Q: What does r²SCAN give for Be4SeS3 [P-43m]?
A: The highest zone-centre vibration of the computed cell is 662.3 cm⁻¹ and the energy of mixing from BeSe and BeS in the F-43m structure is 12.31 meV/atom.

Task: estimate the GFN1-xTB (tight binding) result for SnGe3 [P3m1].
Answer: highest zone-centre vibration of the computed cell 241.7 cm⁻¹

Q: What does PBE+D3(BJ) give for Hf2SeS3 [P-3m1]?
A: The highest zone-centre vibration of the computed cell is 326.3 cm⁻¹.

Task: estimate the GGA-PBE result for SrPbTiSnO6 [F-43m].
Answer: highest zone-centre vibration of the computed cell 776.3 cm⁻¹